We ran MACE-MPA-0 (machine-learned potential) on Cu2IrMg4 in R-3m, no. 166 (remark: without LO-TO splitting) and found that its ω_max(Γ) is 286 1/cm.
When Nb2CoAl3 in P63/mmc is calculated with SevenNet-l3i5 (machine-learned potential) (remark: without LO-TO splitting), the ω_max(Γ) is 576 1/cm.
We ran PET-OMat-S (machine-learned potential) on Cu3YP2 in P-3m1, no. 164 (remark: without LO-TO splitting) and found that its ω_max(Γ) is 285 1/cm.
When Ir4RuW5 in P4/mmm, no. 123 is calculated with PET-OMat-S (machine-learned potential) (remark: without LO-TO splitting), the ω_max(Γ) is 205 1/cm.
We ran PET-MAD-S 1.6 (machine-learned potential) on Sn3Ag8 in C2/m, no. 12 (remark: without LO-TO splitting) and found that its ω_max(Γ) is 136 1/cm.
When Sc3GeS2 in Immm, no. 71 is calculated with DFT-PBEsol (remark: without LO-TO splitting), the ω_max(Γ) is 311 1/cm.
When CoPS in Pca21, no. 29 is calculated with DFT-PBEsol (remark: without LO-TO splitting), the ω_max(Γ) is 473 1/cm.
When HfYP2 in R-3m, no. 166 is calculated with PET-MAD-S 1.6 (machine-learned potential) (remark: without LO-TO splitting), the ω_max(Γ) is 338 1/cm.
When NiSb2O6 in P42/mnm, no. 136 is calculated with PET-OMat-S (machine-learned potential) (remark: without LO-TO splitting), the ω_max(Γ) is 745 1/cm.
We ran PET-OMat-S (machine-learned potential) on NiCs2Cl5 in I4mm, no. 107 (remark: without LO-TO splitting) and found that its ω_max(Γ) is 338 1/cm.
When Zn6Ti in R-3m, no. 166 is calculated with SevenNet-0 (machine-learned potential) (remark: without LO-TO splitting), the ω_max(Γ) is 220 1/cm.
When Ga3CoHf3 in C2/m, no. 12 is calculated with PET-OMat-S (machine-learned potential) (remark: without LO-TO splitting), the ω_max(Γ) is 267 1/cm.
When Zn3Cd2S2Se3 in R3m, no. 160 is calculated with DFT-PBEsol (remark: without LO-TO splitting), the ω_max(Γ) is 322 1/cm.
When Ga3ZnCa in I4mm, no. 107 is calculated with PET-MAD-S 1.6 (machine-learned potential) (remark: without LO-TO splitting), the ω_max(Γ) is 240 1/cm.
We ran PET-OMAD-S (machine-learned potential) on Ba2PtAuAl4 in Amm2 (remark: without LO-TO splitting) and found that its ω_max(Γ) is 345 1/cm.
When TiVO4 in Pmc21 is calculated with DFT-PBEsol (remark: without LO-TO splitting), the ω_max(Γ) is 906 1/cm.
When Ga3In4Te6Se in P-1, no. 2 is calculated with MACE-MPA-0 (machine-learned potential) (remark: without LO-TO splitting), the ω_max(Γ) is 114 1/cm.
We ran PET-OMat-S (machine-learned potential) on ZrInAgTe3 in P21/m, no. 11 (remark: without LO-TO splitting) and found that its ω_max(Γ) is 194 1/cm.
When AgNiCo2 in I4/mmm, no. 139 is calculated with PET-OMat-S (machine-learned potential) (remark: without LO-TO splitting), the ω_max(Γ) is 244 1/cm.
When ZrPdAs2 in P4/nmm, no. 129 is calculated with PET-OMAD-S (machine-learned potential) (remark: without LO-TO splitting), the ω_max(Γ) is 231 1/cm.
We ran PET-MAD-S 1.6 (machine-learned potential) on InAgSr3 in Cmcm, no. 63 (remark: without LO-TO splitting) and found that its ω_max(Γ) is 122 1/cm.
When Zn4HgSeTe4 in Cm, no. 8 is calculated with DFT-PBEsol (remark: without LO-TO splitting), the ω_max(Γ) is 208 1/cm.
When Mn6Ge2P in P-62m is calculated with MACE-MPA-0 (machine-learned potential) (remark: without LO-TO splitting), the ω_max(Γ) is 439 1/cm.
We ran DFT-PBEsol on monoclinic V6C5 in C2/m, no. 12 (remark: without LO-TO splitting) and found that its ω_max(Γ) is 820 1/cm.
We ran DFT-PBEsol on Fe4HfGe6 in I-42m, no. 121 (remark: without LO-TO splitting) and found that its ω_max(Γ) is 391 1/cm.
When Ti4VIr3 in I4/mmm is calculated with DFT-PBEsol (remark: without LO-TO splitting), the ω_max(Γ) is 348 1/cm.
When IrBaO5 in P-1, no. 2 is calculated with DFT-PBEsol (remark: without LO-TO splitting), the ω_max(Γ) is 792 1/cm.
When HfIn2SiO7 in Cm, no. 8 is calculated with SevenNet-l3i5+D3(BJ) (machine-learned potential) (remark: without LO-TO splitting), the ω_max(Γ) is 1009 1/cm.
We ran PET-OMat-S (machine-learned potential) on Ni8Co4Mn in C2/m, no. 12 (remark: without LO-TO splitting) and found that its ω_max(Γ) is 281 1/cm.
When NbTa4C4 in I4/m, no. 87 is calculated with PET-OMat-S (machine-learned potential) (remark: without LO-TO splitting), the ω_max(Γ) is 704 1/cm.
We ran DFT-PBEsol on Zn3Pd2Sr2 in C2/m, no. 12 (remark: without LO-TO splitting) and found that its ω_max(Γ) is 216 1/cm.
We ran PET-OMat-S (machine-learned potential) on MoPd12 in Im-3 (remark: without LO-TO splitting) and found that its ω_max(Γ) is 210 1/cm.